1. AgGa₃As₂Te₂ [#115]: GGA-PBEsol elastic modulus C44 27.71 GPa, isotropic Poisson ratio (VRH) 0.321, longitudinal acoustic velocity (polycrystalline average) 3.929 km/s, polycrystalline transverse sound velocity 2.017 km/s, Debye temperature from elastic constants 226.5 K
2. K₂ScSbTe₄ [#10]: vdW-DF2 (remark: doubtful: it includes the strain energy of another functional's geometry) E_form -0.94 eV atom⁻¹
3. ZrVCu [#74]: BEEF-vdW (remark: doubtful: it includes the strain energy of another functional's geometry) E_form 0.02 eV atom⁻¹
4. Ca6Se3O2 [C2/m], +1% biaxial strain in the (001) plane: GGA-PBEsol (remark: without LO-TO splitting) top zone-centre optical mode 296 cm-1